Calculations on an O atom (bonded to 2 In and 2 Zn; 3.10 Å from the defect) at interstitial H (charge -1; as H on metal; nearest metals Zn at 1.6 Å, In at 2.0 Å, Zn at 2.4 Å, Zn at 2.6 Å and Zn at 3.2 Å) in amorphous 5:1:6 indium-gallium-zinc oxide with LAK on r2SCAN geometries (remark: such values missed their lab check; a learned potential made the glass; usually not the lowest form at this charge; includes a lasting rearrangement of the glass) yield a ¹⁷O NMR quadrupolar coupling parameter C_Q of 2.05 MHz. Calculations on an O atom (bonded to 3 Ga at 1.91 to 1.95 Å) in amorphous In-Ga oxide (In:Ga = 1:5) (defect-free, quenched sample 8) with HSE06 on r2SCAN geometries (remark: such values missed their lab check; a learned potential made the glass) yield a ¹⁷O NMR quadrupolar coupling parameter C_Q of 6.25 MHz. Calculations on an O atom (bonded to 3 In; 3.84 Å from the defect) at an O vacancy (charge 0; the missing O was bonded to 2 In and 1 Ga; nearest metals Ga at 1.5 Å, In at 1.8 Å, In at 2.3 Å, Ga at 3.4 Å and Ga at 3.4 Å) in amorphous In-Ga oxide (In:Ga = 1:2) with LAK on r2SCAN geometries (remark: such values missed their lab check; a learned potential made the glass) yield a ¹⁷O NMR quadrupolar coupling parameter C_Q of 5.25 MHz. Calculations on an O atom (bonded to 3 In at 2.03 to 2.08 Å) in amorphous In-Zn-O with In:Zn = 5:1 (defect-free, melt-quenched sample 3) with r2SCAN (remark: such values missed their lab check; a learned potential made the glass) yield a ¹⁷O NMR quadrupolar coupling parameter C_Q of 5.42 MHz and an asymmetry parameter of the nuclear quadrupole interaction of 0.44. With HSE06 on r2SCAN geometries, we obtain for an O atom (bonded to 1 In and 3 Zn; 3.14 Å from the defect) at an O vacancy holding one H (charge +1; as H on metal; the missing O was bonded to 4 Zn; nearest metals Zn at 1.9 Å, Zn at 1.9 Å, Zn at 2.4 Å, Zn at 3.1 Å and Zn at 3.2 Å) in amorphous In-Zn-O with In:Zn = 1:2 (remark: such values missed their lab check; a learned potential made the glass) a ¹⁷O NMR quadrupolar coupling parameter C_Q of 3.36 MHz. Calculations on an O atom (bonded to 2 In and 1 Ga; 3.11 Å from the defect) (the higher in coupling of 2 such) at an O vacancy (charge +2; the missing O was bonded to 3 In; nearest metals In at 2.3 Å, In at 2.5 Å, In at 2.8 Å, In at 3.0 Å and In at 3.1 Å) in amorphous 4:1:1 indium-gallium-zinc oxide with r2SCAN (remark: such values missed their lab check; a learned potential made the glass) yield a ¹⁷O NMR quadrupolar coupling parameter C_Q of 5.74 MHz and an asymmetry parameter of the nuclear quadrupole interaction of 0.16. With LAK on r2SCAN geometries, we obtain for an O atom (bonded to 2 Ga and 1 Zn; 3.36 Å from the defect) at interstitial H (charge -1; as a hydroxyl; nearest metals Ga at 2.5 Å, Zn at 2.5 Å, Zn at 2.6 Å, Ga at 2.7 Å and In at 2.9 Å) in amorphous 1:3:2 indium-gallium-zinc oxide (remark: such values missed their lab check; a learned potential made the glass; metals trap two of the electrons, and in HSE06 such forms are almost never as stable as charge +1; includes a lasting rearrangement of the glass) a ¹⁷O NMR quadrupolar coupling parameter C_Q of 4.11 MHz. Calculations on an O atom (bonded to 2 In and 2 Zn at 1.96 to 2.30 Å) in amorphous In-Zn-O with In:Zn = 1:3 (defect-free, melt-quenched sample 5) with HSE06 on r2SCAN geometries (remark: such values missed their lab check; a learned potential made the glass) yield a ¹⁷O NMR quadrupolar coupling parameter C_Q of -1.97 MHz. With r2SCAN, we obtain for an O atom (bonded to 1 Ga and 3 Zn; 3.15 Å from the defect) at an O vacancy (charge 0; the missing O was bonded to 4 Zn; nearest metals Zn at 1.6 Å, Zn at 1.7 Å, Zn at 1.9 Å, Zn at 2.4 Å and Zn at 3.1 Å) in amorphous Ga-Zn-O with Ga:Zn = 1:5 (remark: such values missed their lab check; a learned potential made the glass; the sign means little, as η is near 1) a ¹⁷O NMR quadrupolar coupling parameter C_Q of -2.43 MHz and an asymmetry parameter of the nuclear quadrupole interaction of 0.91. Calculations on an O atom (bonded to 3 Ga; 2.72 Å from the defect) at an O vacancy (charge +2; the missing O was bonded to 2 Ga; nearest metals Ga at 2.5 Å, Ga at 2.9 Å, Ga at 3.2 Å, Ga at 3.4 Å and Ga at 3.6 Å) in amorphous form of Ga₂O₃ with LAK on r2SCAN geometries (remark: such values missed their lab check; a learned potential made the glass; includes a lasting rearrangement of the glass) yield a ¹⁷O NMR quadrupolar coupling parameter C_Q of 6.56 MHz. With r2SCAN, we obtain for an O atom (bonded to 3 In and 1 Ga at 1.88 to 2.29 Å) in amorphous In-Ga-O with In:Ga = 3:1 (defect-free, melt-quenched sample 5) (remark: such values missed their lab check; a learned potential made the glass) a ¹⁷O NMR quadrupolar coupling parameter C_Q of 1.76 MHz and an asymmetry parameter of the nuclear quadrupole interaction of 0.59. With HSE06 on r2SCAN geometries, we obtain for an O atom (bonded to 2 In and 2 Zn; 3.65 Å from the defect) at an O vacancy with one H 3.8 Å away (charge -1; as H on metal; the missing O was bonded to 1 Ga and 2 Zn; the metals nearest to the vacant site are In at 1.6 Å, In at 1.8 Å, Zn at 1.9 Å, Zn at 3.5 Å and In at 3.6 Å) in amorphous In-Ga-Zn oxide (In:Ga:Zn = 5:1:3) (remark: such values missed their lab check; a learned potential made the glass; it may ionize in a larger cell; metals trap two of the electrons, and in HSE06 such forms are almost never as stable as charge +1) a ¹⁷O NMR quadrupolar coupling parameter C_Q of 0.92 MHz. Calculations on an O atom (bonded to 3 In and 1 Ga; 2.73 Å from the defect) at an O vacancy with one H 2.0 Å away (charge -1; as H on metal; the missing O was bonded to 3 In; the metals nearest to the vacant site are In at 1.7 Å, In at 1.7 Å, In at 2.2 Å, Ga at 3.6 Å and Ga at 3.6 Å) in amorphous 3:1:2 indium-gallium-zinc oxide with LAK on r2SCAN geometries (remark: such values missed their lab check; a learned potential made the glass; metals trap two of the electrons, and in HSE06 such forms are almost never as stable as charge +1) yield a ¹⁷O NMR quadrupolar coupling parameter C_Q of -2.78 MHz. With LAK on r2SCAN geometries, we obtain for an O atom (bonded to 2 In and 1 Ga; 3.34 Å from the defect) at an O vacancy with one H 3.7 Å away (charge -1; as H on metal; the missing O was bonded to 1 In and 2 Ga; the metals nearest to the vacant site are In at 1.5 Å, In at 2.0 Å, In at 2.4 Å, In at 3.3 Å and Ga at 3.3 Å) in amorphous In-Ga oxide (In:Ga = 1:1) (remark: such values missed their lab check; a learned potential made the glass; it may ionize in a larger cell; metals trap two of the electrons, and in HSE06 such forms are almost never as stable as charge +1) a ¹⁷O NMR quadrupolar coupling parameter C_Q of 4.74 MHz. Calculations on an O atom (neighbours Ga at 1.86 Å (which has 5 O), Ga at 1.87 Å (5 O), Zn at 1.93 Å (4 O); 3.87 Å from the defect) at an O vacancy holding one H (charge +1; as H on metal; the missing O was bonded to 3 Ga; nearest metals Ga at 1.6 Å, Ga at 2.2 Å, Ga at 2.7 Å, Zn at 3.2 Å and Ga at 3.5 Å) in amorphous Ga-Zn oxide (Ga:Zn = 2:1) with r2SCAN (remark: such values missed their lab check; a learned potential made the glass) yield a ¹⁷O NMR quadrupolar coupling parameter C_Q of 4.66 MHz and an asymmetry parameter of the nuclear quadrupole interaction of 0.39. Calculations on an O atom (bonded to 3 In and 1 Ga; 3.16 Å from the defect) at an O vacancy (charge +2; the missing O was bonded to 2 In and 2 Ga; nearest metals In at 1.8 Å, Ga at 2.1 Å, In at 2.2 Å, Ga at 2.6 Å and Ga at 3.4 Å) in amorphous In-Ga-O with In:Ga = 2:1 with LAK on r2SCAN geometries (remark: such values missed their lab check; a learned potential made the glass; includes a lasting rearrangement of the glass; the sign means little, as η is near 1) yield a ¹⁷O NMR quadrupolar coupling parameter C_Q of 2.52 MHz. Calculations on an O atom (bonded to 1 In and 2 Ga; 3.89 Å from the defect) at an O vacancy holding one H (charge -1; as H on metal; the missing O was bonded to 1 In, 1 Ga and 1 Zn; nearest metals Ga at 1.5 Å, In at 1.9 Å, Zn at 2.4 Å, Ga at 3.4 Å and Ga at 3.6 Å) in amorphous In-Ga-Zn oxide (In:Ga:Zn = 2:1:1) with HSE06 on r2SCAN geometries (remark: such values missed their lab check; a learned potential made the glass; it may ionize in a larger cell; metals trap two of the electrons, and in HSE06 such forms are almost never as stable as charge +1) yield a ¹⁷O NMR quadrupolar coupling parameter C_Q of 5.39 MHz. Calculations on an O atom (bonded to 4 In; 3.00 Å from the defect) at interstitial H (charge -1; as a hydroxyl; nearest metals In at 2.7 Å, In at 2.8 Å, Zn at 2.9 Å, In at 3.2 Å and In at 3.3 Å) in amorphous 10:1:1 indium-gallium-zinc oxide with r2SCAN (remark: such values missed their lab check; a learned potential made the glass; it may ionize in a larger cell; metals trap two of the electrons, and in HSE06 such forms are almost never as stable as charge +1) yield a ¹⁷O NMR quadrupolar coupling parameter C_Q of 2.68 MHz and an asymmetry parameter of the nuclear quadrupole interaction of 0.60. Calculations on an O atom (bonded to 4 Zn; 3.46 Å from the defect) at an O vacancy holding one H (charge -1; as H on metal; the missing O was bonded to 2 In and 1 Zn; nearest metals In at 1.7 Å, Zn at 1.8 Å, In at 2.6 Å, Zn at 2.8 Å and In at 3.0 Å) in amorphous In-Zn-O with In:Zn = 1:5 with LAK on r2SCAN geometries (remark: such values missed their lab check; a learned potential made the glass; it may ionize in a larger cell; metals trap two of the electrons, and in HSE06 such forms are almost never as stable as charge +1) yield a ¹⁷O NMR quadrupolar coupling parameter C_Q of -2.61 MHz. Calculations on an O atom (bonded to 1 Ga and 3 Zn at 1.82 to 2.23 Å) in amorphous 2:1:3 indium-gallium-zinc oxide (defect-free, melt-quenched sample 5) with r2SCAN (remark: such values missed their lab check; a learned potential made the glass) yield a ¹⁷O NMR quadrupolar coupling parameter C_Q of -2.45 MHz and an asymmetry parameter of the nuclear quadrupole interaction of 0.36. Calculations on an O atom (bonded to 1 In, 1 Ga and 1 Zn; 3.05 Å from the defect) at an O vacancy (charge 0; the missing O was bonded to 2 In and 2 Zn; nearest metals In at 1.9 Å, In at 1.9 Å, Zn at 2.2 Å, Zn at 2.3 Å and Ga at 3.4 Å) in melt-quenched amorphous InGaZnO₄ (quench rate 3 K/ps) with LAK on r2SCAN geometries (remark: such values missed their lab check; a learned potential made the glass) yield a ¹⁷O NMR quadrupolar coupling parameter C_Q of 4.40 MHz. Calculations on an O atom (bonded to 2 Ga and 1 Zn; 2.45 Å from the defect) at interstitial H (charge -1; as a hydroxyl; nearest metals Ga at 2.3 Å, Ga at 2.3 Å, Zn at 2.8 Å, Zn at 3.0 Å and In at 3.0 Å) in amorphous 1:2:1 indium-gallium-zinc oxide with r2SCAN (remark: such values missed their lab check; a learned potential made the glass; metals trap two of the electrons, and in HSE06 such forms are almost never as stable as charge +1; includes a lasting rearrangement of the glass) yield a ¹⁷O NMR quadrupolar coupling parameter C_Q of 4.48 MHz and an asymmetry parameter of the nuclear quadrupole interaction of 0.11. Calculations on an O atom (bonded to 2 In and 1 Ga at 1.88 to 2.20 Å) in amorphous 2:1:2 indium-gallium-zinc oxide (defect-free, melt-quenched sample 6) with HSE06 on r2SCAN geometries (remark: such values missed their lab check; a learned potential made the glass) yield a ¹⁷O NMR quadrupolar coupling parameter C_Q of 4.34 MHz. Calculations on an O atom (bonded to 2 Ga and 1 Zn; 3.42 Å from the defect) at an O vacancy holding one H (charge +1; as H on metal; the missing O was bonded to 1 Ga and 3 Zn; nearest metals Ga at 1.8 Å, Zn at 2.0 Å, Zn at 2.3 Å, Zn at 2.8 Å and Ga at 3.4 Å) in amorphous 1:3:6 indium-gallium-zinc oxide with HSE06 on r2SCAN geometries (remark: such values missed their lab check; a learned potential made the glass) yield a ¹⁷O NMR quadrupolar coupling parameter C_Q of 4.13 MHz. With r2SCAN, we obtain for an O atom (bonded to 2 In and 2 Zn; 2.61 Å from the defect) at an O vacancy (charge +2; the missing O was bonded to 4 In; nearest metals In at 2.1 Å, In at 2.3 Å, In at 2.5 Å, In at 2.6 Å and In at 3.3 Å) in amorphous In-Zn-O with In:Zn = 2:1 (remark: such values missed their lab check; a learned potential made the glass) a ¹⁷O NMR quadrupolar coupling parameter C_Q of 3.78 MHz and an asymmetry parameter of the nuclear quadrupole interaction of 0.48. Calculations on an O atom (bonded to 2 In and 2 Ga; to 1 In and 2 Ga without the defect; 3.25 Å from the defect) at an O vacancy with one H 6.8 Å away (charge +1; as H on metal; the missing O was bonded to 2 In, 1 Ga and 1 Zn; the metals nearest to the vacant site are Zn at 1.9 Å, In at 1.9 Å, Ga at 2.3 Å, In at 2.5 Å and In at 3.4 Å) in amorphous 3:2:1 indium-gallium-zinc oxide with r2SCAN (remark: such values missed their lab check; a learned potential made the glass; includes a lasting rearrangement of the glass; the sign means little, as η is near 1) yield a ¹⁷O NMR quadrupolar coupling parameter C_Q of 2.95 MHz and an asymmetry parameter of the nuclear quadrupole interaction of 0.98. Calculations on an O atom (bonded to 3 Ga at 1.80 to 1.93 Å) in amorphous Ga-Zn-O with Ga:Zn = 5:1 (defect-free, melt-quenched sample 4) with r2SCAN (remark: such values missed their lab check; a learned potential made the glass) yield a ¹⁷O NMR quadrupolar coupling parameter C_Q of 6.05 MHz and an asymmetry parameter of the nuclear quadrupole interaction of 0.11. Calculations on an O atom (bonded to 3 In and 1 Zn at 2.06 to 2.32 Å) in amorphous In-Zn-O with In:Zn = 1:1 (defect-free, melt-quenched sample 7) with HSE06 on r2SCAN geometries (remark: such values missed their lab check; a learned potential made the glass) yield a ¹⁷O NMR quadrupolar coupling parameter C_Q of 2.74 MHz. With r2SCAN, we obtain for an O atom (neighbours In at 2.11 Å (which has 6 O), In at 2.13 Å (6 O), In at 2.20 Å (5 O), In at 2.35 Å (6 O); 2.3 Å from the defect) at an O vacancy (charge +2; the missing O was bonded to 4 In; nearest metals In at 2.1 Å, In at 2.3 Å, In at 2.6 Å, In at 2.7 Å and In at 3.3 Å) in amorphous form of In₂O₃ (remark: such values missed their lab check; a learned potential made the glass) a ¹⁷O NMR quadrupolar coupling parameter C_Q of 0.67 MHz and an asymmetry parameter of the nuclear quadrupole interaction of 0.46. With r2SCAN, we obtain for an O atom (bonded to 1 Ga and 2 Zn; 3.43 Å from the defect) at an O vacancy with one H 2.1 Å away (charge +1; as H on metal; the missing O was bonded to 3 Ga; the metals nearest to the vacant site are Ga at 1.9 Å, Ga at 2.2 Å, Ga at 2.4 Å, Zn at 2.6 Å and Zn at 2.7 Å) in amorphous Ga-Zn-O with Ga:Zn = 1:2 (remark: such values missed their lab check; a learned potential made the glass) a ¹⁷O NMR quadrupolar coupling parameter C_Q of 5.66 MHz and an asymmetry parameter of the nuclear quadrupole interaction of 0.24.